* reduced-density amorphous InGaZnO4 (ρ = 5.24 g cm⁻³), O atom (bonded to 2 In and 1 Zn; 3.50 Å from the defect) at an O vacancy holding one H (charge +1; as H on metal; the missing O was bonded to 1 In, 1 Ga and 1 Zn; nearest metals Ga at 1.5 Å, Zn at 2.4 Å, In at 3.3 Å, Zn at 3.4 Å and Zn at 3.4 Å): DFT-r2SCAN (remark: not checked against measurements; a learned potential made the glass; without the cell's charged background, about 0.2 eV higher per unit of positive charge; with the core hole its sign may differ) initial-state O 1s binding-energy shift (relative to its element's mean in the defect-free film) -0.28 eV, initial-state O 1s binding-energy shift (relative to the same atom without the defect) -0.08 eV
* the gas-phase dissociative electron attachment e⁻ + Rh(thd)(CO)2 → Rh(CO)2⁻ + thd, thd: 2,2,6,6-tetramethyl-3,5-heptanedionato: ωB97M-V//ωB97X-D3(BJ) (remark: not checked against measurements) thermochemical threshold energy at 0 K 2.40 eV
* the Si adatom on Ir/Si-terminated MnP-type IrSi(010), ideal cut: DFT-r2SCAN (remark: this method missed its lab check on pure metals' adatoms; the perfect crystal would probably distort at 0 K; this ideal face wouldn't be stable in equilibrium; the crystal distorts easily, so it may depend on the cell) migration barrier (along [100]) 0.72 eV, migration barrier (across [100]) 1.00 eV
* reaction Rh(C2H4)2(Cp)* → Rh(cyclo[CCHCHCHCH])(C2H4)2* + H* on Rh(111) precovered with 5.1 H per nm², 1.57 nm² cell: rev-vdW-DF2 C-H distance in the transition state (breaking bond) 1.56 Å, magnitude of the transition state's imaginary frequency (rigid slab) 743 cm-1, net Bader charge on the adsorbate in the transition state 0.07 e, zero-point correction to the forward barrier -0.12 eV
* α-cristobalite SiO2(101), θ(F) = 4.9 nm⁻², ligand transfer F* + BCl3 → Cl* + BFCl2, which hands Cl to a top Si atom (originally bonded to 3 O and 1 F), 1.63 nm² cell: transition-state theory on r²SCAN+rVV10 (remark: this method missed its lab check on barriers) log10 of the rate of crossing the barrier in s⁻¹ (from the gas at 1 Torr, per free site, 150 °C) -12.8, log10 of the rate of crossing the barrier in s⁻¹ (from the gas at 1 Torr, per free site, 250 °C) -10.2, log10 of the rate of crossing the barrier in s⁻¹ (from the gas at 1 Torr, per free site, 350 °C) -8.4, log10 of the rate constant of crossing the barrier in s⁻¹ (from the adsorbed state, 150 °C) -5.6, log10 of the rate constant of crossing the barrier in s⁻¹ (from the adsorbed state, 250 °C) -2.4, log10 of the rate constant of crossing the barrier in s⁻¹ (from the adsorbed state, 350 °C) -0.2
* amorphous multicomponent oxide with In, Ga and Zn cations in a mole ratio of 2:1:1, O atom (bonded to 2 In and 1 Zn; 2.59 Å from the defect) at an O vacancy holding one H (charge +1; as H on metal; the missing O was bonded to 3 In and 1 Zn; nearest metals Zn at 1.9 Å, In at 2.2 Å, In at 2.4 Å, In at 2.6 Å and In at 3.5 Å): HSE06 on r²SCAN geometries (remark: such values missed their lab check; a learned potential made the glass) quadrupole coupling C_Q of ¹⁷O 5.13 MHz
* amorphous HfO2 surface with an OH density of 6.7 nm⁻², reaction O-H* + Hf(MeCp)2Me2 → O-Hf(MeCp)Me2* + MeCpH (Hf(MeCp)2Me2 = dimethylbis(methylcyclopentadienyl)hafnium) at a full inhibitor layer of (dimethylamino)trimethylsilane (bound by SiMe3(NMe2) + H* → SiC3H9* + C2H7N; 2.5 per nm²), 1.19 nm² cell, gas at 10 Pa: transition-state theory on r²SCAN+rVV10 (remark: not checked against measurements; from a constrained structure, not a true saddle; one patch of a glass that a learned potential made; the final products' energy is unknown; with estimated vibrations) log10 of the net rate per site in s⁻¹, ignoring competing reactions (150 °C) -39.5, log10 of the net rate per site in s⁻¹, ignoring competing reactions (250 °C) -32.5, log10 of the net rate per site in s⁻¹, ignoring competing reactions (350 °C) -27.7
* rutile-phase TiO2 containing 2 La in place of Ti and 1 vacant O site per 16 formula units, lowest arrangement found, stress-free, space group P1: HSE06 on r²SCAN+rVV10 geometries (remark: not checked against measurements; the rutile cell is partly reconstructed; the rutile cell can't hold a distortion that may lower it) calculated band gap 3.76 eV
* Lu-substituted wurtzite GaN (8.33% cation-site substitution), (0001) film at -1% biaxial strain, one quasi-random Ga44Lu4N48 cell: DFT-PBEsol (remark: not checked against measurements) static permittivity perpendicular to c (at fixed strain) 10.14, static permittivity along c (at fixed strain) 11.52
* gaseous butylphosphonic acid (BuPO3H2), C atom (bonded to 2 H and 2 C; C-C 1.52 Å), isolated molecule: r²SCAN+rVV10 bond length C-H 1.10 Å
* the gas-phase reaction Hf(NiPr2)(OMe)3 → HfH(OMe)3 + iPrN=CMe2: CCSD(T)//PBE0-D3(BJ) (remark: not checked against measurements; the saddle lies below the separated products) activation enthalpy at 298 K (one step) 166.8 kJ/mol
* ZnMe2 adsorbed on fluorinated bixbyite In2O3(111), with 10.1 F per nm², coverage 0.56 per nm², intact: r²SCAN+rVV10 (remark: not checked against measurements; the gap nearly closes, so it's sensitive to the cell and method; one of several forms of this termination; at best metastable, as a reacted form is lower in r2SCAN+rVV10) adsorption energy (negative if bound) -0.85 eV